Computed values

| Formula | Symmetry | System | Method | Density of states within about 0.2 eV of the Fermi level [states/eV per atom] |
|---|---|---|---|---|
| Ta3S4 (0001) surface | P6_3/m | film 8.3 angstroms in thickness | r²SCAN | 0.556 |